Computed values

Calculations on a carbon-on-arsenic substitution (C_As) (site 1 of 3) in ordered InP0.25As0.75 [R3m] (site fraction 1/12) with r2SCAN meta-GGA yield a substitution energy of 3.43 eV.
Calculations on Zr2PtNi [Amm2] with vdW-DF-cx yield a density of electronic states g(E) within roughly 0.2 eV on either side of the Fermi level of 0.604 states/eV per atom and an average Fermi velocity of 3.490 10⁵ m/s.
Calculations on an oxygen-on-nitrogen substitution (O_N) in willemite-II Si3N4 (site fraction 1/16) with MACE-MPA-0 (machine-learned potential) yield a substitution energy of -1.92 eV.
With PET-OMAD-S (machine-learned potential), we obtain for the (110) surface of ordered W0.5Mo0.5N [Pmm2] (film 9.1 angstroms in thickness) a specific surface energy of 1.75 J m-2.
Calculations on Ge2BiSbTe5 [Cm] with SevenNet-l3i5 (machine-learned potential) (remark: without LO-TO splitting) yield an ω_max(Γ) of 155 1/cm.
Calculations on the (10-10) surface of HfTa2O6 [P-3m1] (film 6.3 angstroms in thickness) with RPBE yield an electron affinity χ of 4.28 eV.
With DFT (PBEsol), we obtain for an indium-on-germanium substitution (In_Ge) in ordered MgGe0.5Si0.5N2 [Pc] (site fraction 1/4) a M_tot per cell of 0.999 μB and a largest atomic spin magnetic moment of 0.124 μB.
With DFT (PBE), we obtain for ordered Sc0.6Al0.2Ga0.2N [Cmcm] a mean atomic volume of 10.7 Å^3/atom.
With r2SCAN+D4, we obtain for the (100) surface of Ga3AsSb2 [I-4m2] (film 6.3 angstroms in thickness) an electron affinity χ of 4.61 eV.
With DFT (PBEsol), we obtain for a slab cut parallel to the (111) plane of Au (thickness: approx. 12 Å) a density of electronic states g(E) within roughly 0.2 eV on either side of the Fermi level of 0.301 states/eV per atom.
Calculations on the (110) surface of Ni3Sn2Bi2 [C2/m] (film 7.7 angstroms in thickness) with DFT (PBEsol) yield an average distance from each atom to its closest neighbor of 2.552 Å, a film thickness (nucleus to nucleus) of 6.629 Å and a smallest interatomic separation of 2.525 Å.
With DFT (PBEsol), we obtain for Cu3Ni [Pm-3m] a ΔH_f of 0.01 eV per atom.
Calculations on the (11-20) surface of wurtzite SiGe [P63mc] (7.8 Å film, hydrogen-capped) with DFT (PBEsol) yield a surface energy referenced to the bulk and molecular H2 of 0.269 J m-2.
With DFT (PBEsol), we obtain for the (110) surface of ordered TiGa0.5Al0.5 [Pmmm] (film 6.9 angstroms in thickness) a density of electronic states g(E) within roughly 0.2 eV on either side of the Fermi level of 1.156 states/eV per atom.
With r2SCAN meta-GGA, we obtain for Hg substituting for Na (site 3 of 3) in Na3BiO4 [P2/c] (1 in 12) a length of lattice vector a of 5.874 Å, a lattice constant b of 6.692 Å, a c of 5.742 Å, a ⟨d_NN⟩ (dopant site, 6-fold coordination) of 2.435 Å and a change in average atomic volume of 2.661 %.
With DFT (PBEsol), we obtain for the neutral germanium vacancy (V_Ge) (site 5 of 5) in Ge5Si9 [R3m] (silicon-rich, 42 atoms/cell) (remark: doubtful) a formation enthalpy of 2.34 eV.